Compound, Symmetry, Case, experiment, Functional, Result
zinc-blende GaN (110) surface, "F4̄3m, no. 216", 8.0 Å thick, GaN (P63mc): electron affinity = 4.1 eV (n-type), DFT-PBE, EA 4.32 eV
MnTaSi₄ (100) surface, "C2/m, no. 12", 7.8 Å thick, -, DFT-PBEsol, electronic density of states near the Fermi level (within about 0.2 eV) 0.583 states/eV per atom; spin polarisation near the Fermi level 11.51 %; highest spin moment of any atom 1.423 μ_B